DFT results

Within r²SCAN, ThFe₁₀Ge₂ (space group #71) is found to have a maximum magnetic moment on an individual atom of 2.87 μ_B, a μ_0M of 1.61 T, an unsigned degree of spin polarisation at E_F of 46 % and an energy of the lowest non-ferromagnetic order relative to the ferromagnetic state of 181 meV per magnetic atom.